## AlN, layered hexagonal, buckling suppressed by constraint, cation-site dopants Zn (8.33%) and Hf (8.33%), pinned to the wurtzite polymorph's (0001) surface mesh, biaxial in-plane strain of +2%, cation disorder from a single Al40Zn4Hf4N48 SQS
HSE06 on r2SCAN+rVV10 geometries results
remark: not checked against measurements
E_VBM − E_VBM(wurtzite film), aligned at the anions: 0.75 eV
lowest unoccupied level with respect to that of the wurtzite film, using the anions for alignment: 0.39 eV